First-principles data

Formula	Symmetry	Case	Functional	Remark	Result	expt.
Cs3PS3	R3m	-1.5% uniaxial strain along [1-100]	r²SCAN	-	a 10.79 angstrom; cell parameter along the c axis 7.041 angstrom; volumetric mass density 3.659 g/cm³; average nearest-neighbour interatomic distance 2.691 angstrom; shortest Cs–neighbor distance in the first coordination shell 3.450 angstrom; maximum first-shell Cs–neighbour separation r_max 4.406 angstrom	-
CdZnS2	P-4m2	-	r²SCAN	-	a 3.957 angstrom; cell parameter along the c axis 5.709 angstrom; volumetric mass density 4.494 g/cm³; average nearest-neighbour interatomic distance 2.398 angstrom; shortest S–neighbor distance in the first coordination shell 2.354 angstrom; maximum first-shell S–neighbour separation r_max 2.531 angstrom	-
B2 MgLa	#221	-	r²SCAN	-	a 3.976 angstrom; volumetric mass density 4.310 g/cm³; average nearest-neighbour interatomic distance 3.444 angstrom	a = 3.973 Å (CsCl type)
MgPbSnS3	#156	-	r²SCAN	-	a 3.991 angstrom; cell parameter along the c axis 9.991 angstrom; volumetric mass density 5.379 g/cm³; average nearest-neighbour interatomic distance 2.792 angstrom	-
Mg2Ni	#12	-	r²SCAN	-	a 4.349 angstrom; cell length b 4.344 angstrom; cell parameter along the c axis 5.641 angstrom; volumetric mass density 3.622 g/cm³; average nearest-neighbour interatomic distance 2.622 angstrom; mean bond length at the Ni site for 8-fold coordination 2.623 angstrom	Mg2Ni (hexagonal, P6222): density 3.43 g/cm³ (calculated from unit cell)
TiNbCr4	#216	-	r²SCAN	-	a 6.867 angstrom; volumetric mass density 7.154 g/cm³; average nearest-neighbour interatomic distance 2.567 angstrom	-
PCl3	P63	at 0.5 GPa	HSE06+D3	-	a 6.475 angstrom; cell parameter along the c axis 6.607 angstrom; volumetric mass density 1.901 g/cm³; average nearest-neighbour interatomic distance 2.041 angstrom; shortest Cl–neighbor distance in the first coordination shell 2.041 angstrom; maximum first-shell Cl–neighbour separation r_max 2.041 angstrom	-
NbGeSe	#129	-	r2SCAN+D3(BJ)	doubtful: the cells may differ in a second way, such as a distortion that only some of them made, so their differences needn't come from the stated change	a 3.590 angstrom; cell parameter along the c axis 8.176 angstrom; volumetric mass density 7.705 g/cm³; average nearest-neighbour interatomic distance 2.662 angstrom; mean bond length at the Ge site for 8-fold coordination 2.619 angstrom	-
TiSiC2	#115	-	r²SCAN	-	a 3.190 angstrom; cell parameter along the c axis 4.619 angstrom; volumetric mass density 3.532 g/cm³; average nearest-neighbour interatomic distance 1.942 angstrom; shortest C–neighbor distance in the first coordination shell 1.913 angstrom; maximum first-shell C–neighbour separation r_max 2.029 angstrom	-
Rb2AcYSe4	#10	-	r²SCAN	-	a 7.663 angstrom; cell length b 4.417 angstrom; cell parameter along the c axis 8.369 angstrom; volumetric mass density 4.939 g/cm³; average nearest-neighbour interatomic distance 3.090 angstrom; conventional unit cell angle β 107.7 deg	-
KMgTlF4	#107	-	r²SCAN	-	a 3.995 angstrom; cell parameter along the c axis 13.62 angstrom; volumetric mass density 5.250 g/cm³; average nearest-neighbour interatomic distance 2.217 angstrom	-
SrMgAg5	I-4m2	+1.5% uniaxial strain along [001]	r²SCAN	-	a 7.236 angstrom; cell parameter along the c axis 5.568 angstrom; volumetric mass density 7.419 g/cm³; average nearest-neighbour interatomic distance 2.846 angstrom; shortest Sr–neighbor distance in the first coordination shell 3.133 angstrom; maximum first-shell Sr–neighbour separation r_max 3.419 angstrom	-
HfPt3S3Se5	Pm	-	r2SCAN+D3(BJ)	-	a 6.227 angstrom; cell length b 3.658 angstrom; cell parameter along the c axis 11.45 angstrom; volumetric mass density 7.988 g/cm³; average nearest-neighbour interatomic distance 2.459 angstrom; conventional unit cell angle β 91.11 deg	-
RhPdZnGa	#35	-	r²SCAN	-	a 4.298 angstrom; cell length b 4.301 angstrom; cell parameter along the c axis 5.950 angstrom; volumetric mass density 10.40 g/cm³; average nearest-neighbour interatomic distance 2.593 angstrom; mean bond length at the Ga site for 14-fold coordination 2.779 angstrom	-
BaMgAl	I4/mmm	-1% uniaxial strain along [110]	r²SCAN	-	a 4.848 angstrom; cell parameter along the c axis 16.29 angstrom; volumetric mass density 3.274 g/cm³; average nearest-neighbour interatomic distance 3.133 angstrom; shortest Ba–neighbor distance in the first coordination shell 3.636 angstrom; maximum first-shell Ba–neighbour separation r_max 4.255 angstrom	-
SrCaTi2O6	#44	-	HSE	-	a 5.459 angstrom; cell length b 7.680 angstrom; cell parameter along the c axis 5.485 angstrom; volumetric mass density 4.612 g/cm³; average nearest-neighbour interatomic distance 2.016 angstrom	-
Hf3TaN4	#25	ε_[100] = +1.5%, uniaxial	r²SCAN	-	a 3.140 angstrom; cell length b 5.439 angstrom; cell parameter along the c axis 5.348 angstrom; volumetric mass density 14.04 g/cm³; average nearest-neighbour interatomic distance 2.231 angstrom; shortest Hf–neighbor distance in the first coordination shell 2.237 angstrom	-
Sc2GeTe4	C2/m	-	GGA-PBEsol	-	a 15.29 angstrom; cell length b 4.097 angstrom; cell parameter along the c axis 7.116 angstrom; volumetric mass density 5.584 g/cm³; average nearest-neighbour interatomic distance 2.885 angstrom; conventional unit cell angle β 116.1 deg	-
AgAlTe2	#122	under biaxial strain of +0.8% in the (110) plane	r²SCAN	-	a 6.378 angstrom; cell parameter along the c axis 12.19 angstrom; volumetric mass density 5.223 g/cm³; average nearest-neighbour interatomic distance 2.680 angstrom; shortest Al–neighbor distance in the first coordination shell 2.639 angstrom; maximum first-shell Al–neighbour separation r_max 2.645 angstrom	unstrained AgAlTe2 (chalcopyrite, I-42d): a = 6.309, c = 11.85 Å (298 K)
Ag3Cu	#139	-	r²SCAN	-	a 3.987 angstrom; cell parameter along the c axis 7.997 angstrom; volumetric mass density 10.12 g/cm³; average nearest-neighbour interatomic distance 2.819 angstrom	-
Fr2MoOI5	#107	ε_[110] = -3%, uniaxial	HSE	not the ground state	a 8.262 angstrom; cell parameter along the c axis 11.90 angstrom; volumetric mass density 4.878 g/cm³; average nearest-neighbour interatomic distance 2.855 angstrom; shortest Fr–neighbor distance in the first coordination shell 4.125 angstrom; maximum first-shell Fr–neighbour separation r_max 4.266 angstrom	-
BaPb3O4	#107	-	r²SCAN	-	a 5.855 angstrom; volumetric mass density 7.988 g/cm³; average nearest-neighbour interatomic distance 2.339 angstrom; shortest Ba–neighbor distance in the first coordination shell 2.553 angstrom; maximum first-shell Ba–neighbour separation r_max 2.553 angstrom	-
CdAl4P4Te	#160	-	r²SCAN	-	a 3.963 angstrom; cell parameter along the c axis 50.27 angstrom; volumetric mass density 3.439 g/cm³; average nearest-neighbour interatomic distance 2.421 angstrom	-
YRuCoB2	I-4m2	-	r²SCAN	-	a 3.739 angstrom; cell parameter along the c axis 9.406 angstrom; volumetric mass density 6.834 g/cm³; average nearest-neighbour interatomic distance 2.240 angstrom; mean bond length at the Y site for 18-fold coordination 3.043 angstrom	-
Sr2ZnO3	#71	-	HSE	-	a 3.480 angstrom; cell length b 3.975 angstrom; cell parameter along the c axis 12.96 angstrom; volumetric mass density 5.346 g/cm³; average nearest-neighbour interatomic distance 2.173 angstrom	-
Ta2NbV3Mn6	#65	under biaxial strain of +1% in the (010) plane	r²SCAN	-	a 4.220 angstrom; cell length b 12.45 angstrom; cell parameter along the c axis 5.974 angstrom; volumetric mass density 9.920 g/cm³; average nearest-neighbour interatomic distance 2.533 angstrom; shortest V–neighbor distance in the first coordination shell 2.509 angstrom	-
La2GaTe	#123	-	r²SCAN	-	a 4.535 angstrom; cell parameter along the c axis 6.403 angstrom; volumetric mass density 5.991 g/cm³; average nearest-neighbour interatomic distance 3.202 angstrom	-
V2Al3	#12	ε_[001] = -1%, uniaxial	r²SCAN	-	a 9.102 angstrom; cell length b 3.402 angstrom; cell parameter along the c axis 6.361 angstrom; volumetric mass density 4.253 g/cm³; average nearest-neighbour interatomic distance 2.602 angstrom; shortest V–neighbor distance in the first coordination shell 2.533 angstrom	-
Hf4BN3	#221	-	r²SCAN	-	a 4.580 angstrom; volumetric mass density 13.25 g/cm³; average nearest-neighbour interatomic distance 2.290 angstrom	-
BaIn2Ga2	I4/mmm	-	r²SCAN	-	a 4.787 angstrom; cell parameter along the c axis 11.30 angstrom; volumetric mass density 6.494 g/cm³; average nearest-neighbour interatomic distance 2.882 angstrom; shortest Ba–neighbor distance in the first coordination shell 3.616 angstrom; maximum first-shell Ba–neighbour separation r_max 3.703 angstrom	-
Mn2InB2	Cmmm	-	GGA-PBEsol	-	a 2.861 angstrom; cell length b 12.42 angstrom; cell parameter along the c axis 2.865 angstrom; volumetric mass density 8.037 g/cm³; average nearest-neighbour interatomic distance 2.061 angstrom	-
In4GaPAs4	#44	ε_[010] = -0.8%, uniaxial	r²SCAN	-	a 4.219 angstrom; cell length b 4.194 angstrom; cell parameter along the c axis 30.09 angstrom; volumetric mass density 5.362 g/cm³; average nearest-neighbour interatomic distance 2.569 angstrom; shortest In–neighbor distance in the first coordination shell 2.568 angstrom	-